{"formula": "Mo3S4SeTe", "sg": "Cm", "xc": "PET-OMat-S+D3(BJ) (machine-learned potential)", "lowest optical phonon at the zone centre (negative if imaginary) [cm⁻¹]": 105.1}
{"formula": "Sc2S2Se", "sg": "I-4m2", "xc": "DFT (PBEsol)", "lowest optical phonon at the zone centre (negative if imaginary) [cm⁻¹]": 34.48}
{"formula": "Bi2BrI5", "sg": "Cm", "xc": "PET-OMat-S+D3(BJ) (machine-learned potential)", "lowest optical phonon at the zone centre (negative if imaginary) [cm⁻¹]": 32.34}
{"formula": "VWCo2Si2", "sg": "Pmc21", "xc": "PET-OMat-S (machine-learned potential)", "lowest optical phonon at the zone centre (negative if imaginary) [cm⁻¹]": 122.7}
{"formula": "Sc5InN6", "sg": "C2/m", "xc": "DFT (PBEsol)", "lowest optical phonon at the zone centre (negative if imaginary) [cm⁻¹]": 126.6}
{"formula": "InCu3O2", "sg": "R-3m", "xc": "MACE-MPA-0 (machine-learned potential)", "lowest optical phonon at the zone centre (negative if imaginary) [cm⁻¹]": 37.69}
{"formula": "BiSbSe2Te", "sg": "P2/m", "xc": "SevenNet-0+D3(BJ) (machine-learned potential)", "lowest optical phonon at the zone centre (negative if imaginary) [cm⁻¹]": 33.30}
{"formula": "PtPdGe2", "sg": "Pmc21", "xc": "PET-OMAD-S (machine-learned potential)", "lowest optical phonon at the zone centre (negative if imaginary) [cm⁻¹]": 62.87}
{"formula": "InGaNAs", "sg": "P3m1", "xc": "DFT (PBE)", "lowest optical phonon at the zone centre (negative if imaginary) [cm⁻¹]": 48.30}
{"formula": "GaAl4P3As2", "sg": "R3m", "xc": "PET-OMAD-S (machine-learned potential)", "lowest optical phonon at the zone centre (negative if imaginary) [cm⁻¹]": 49.85}
{"formula": "YScInN3", "sg": "Imm2", "xc": "DFT (PBE)", "lowest optical phonon at the zone centre (negative if imaginary) [cm⁻¹]": 113.1, "mean electronic relative permittivity": 9.567, "long-wavelength refractive index (mean over directions)": 3.093}
{"formula": "TiVO4", "sg": "I-4m2", "xc": "PET-OMat-S (machine-learned potential)", "lowest optical phonon at the zone centre (negative if imaginary) [cm⁻¹]": 88.39}
{"formula": "SnGe3Se2Te2", "sg": "Cm", "xc": "PET-OMat-S (machine-learned potential)", "lowest optical phonon at the zone centre (negative if imaginary) [cm⁻¹]": 48.88}
{"formula": "SnSi2CGe2", "sg": "P3m1", "xc": "MACE-MPA-0 (machine-learned potential)", "lowest optical phonon at the zone centre (negative if imaginary) [cm⁻¹]": 58.28}
{"formula": "Ti2NP", "sg": "R-3m", "xc": "DFT (PBE)", "lowest optical phonon at the zone centre (negative if imaginary) [cm⁻¹]": 198.1}
{"formula": "Ni2GaSb", "sg": "Pmn21", "xc": "PET-OMat-S (machine-learned potential)", "lowest optical phonon at the zone centre (negative if imaginary) [cm⁻¹]": 80.92}